Calculated properties

According to r2SCAN+U, FeAsO4 (ferric arsenate) (space group I-4, tetragonal) has a frequency of the uppermost O NQR line of 2.36 MHz. At the r2SCAN level, Ag3BiO4 (space group P-43n) shows a frequency of the uppermost O NQR line of 0.734 MHz. At the r2SCAN level, Tl2PaTaO6 (space group Fm-3m) shows a frequency of the uppermost O NQR line of 0.161 MHz. According to r2SCAN, SrCaZn2Ge2 (space group P-3m1) has a frequency of the uppermost Ge NQR line of 1.16 MHz. At the r2SCAN level, NaSr2MnH6 (space group Fm-3m) shows a frequency of the uppermost H NQR line of 0.045 MHz. At the r2SCAN level, Ba2NiCuZn6 (space group Fm-3m, cubic) shows a frequency of the uppermost Zn NQR line of 9.83 MHz. At the r2SCAN level, Ba2BiAlO6 (space group Fm-3m, cubic) shows a frequency of the uppermost O NQR line of 2.22 MHz. According to r2SCAN, Ba2TiSnO6 (space group Fm-3m, cubic) has a frequency of the uppermost O NQR line of 1.29 MHz. At the r2SCAN level, Ba2PdPtZn6 (space group Fm-3m, cubic) shows a frequency of the uppermost Zn NQR line of 12.4 MHz. According to r2SCAN+rVV10, KLi2SbI6 (space group R-3, rhombohedral) has a frequency of the uppermost I NQR line of 170 MHz. According to r2SCAN, Rb2BiNpO6 (space group Fm-3m) has a frequency of the uppermost O NQR line of 1.17 MHz. According to r2SCAN, BaMgZn2Al2 (space group P-3m1) has a frequency of the uppermost Al NQR line of 2.14 MHz. According to r2SCAN+U, Sr2NiAsO6 (space group Fm-3m, cubic) has a frequency of the uppermost O NQR line of 1.80 MHz. According to r2SCAN, Ba2ScSbO6 (space group Fm-3m) has a frequency of the uppermost O NQR line of 1.49 MHz. At the r2SCAN level, Ra2BiScO6 (space group Fm-3m) shows a frequency of the uppermost O NQR line of 1.83 MHz. According to r2SCAN+U+rVV10, Cs2SrMnCl6 (space group Fm-3m, cubic) has a frequency of the uppermost Cl NQR line of 5.50 MHz.